## tetragonal NdFe2Si2 (No. 139)
DFT-r2SCAN results
5d-projected electron count per Nd site in the occupied bands: 2.4
centroid of the occupied Nd 5d PDOS (EF = 0): -2.66 eV
3d-projected electron count per Fe site in the occupied bands: 6.7
centroid of the occupied Fe 3d PDOS (EF = 0): -2.66 eV
3p-projected electron count per Si site in the occupied bands: 3.1
centroid of the occupied Si 3p PDOS (EF = 0): -3.12 eV

## orthorhombic Mg3GaSn2 (No. 65)
DFT-r2SCAN results
ε′(633 nm): -20
ε2 at 633 nm: 32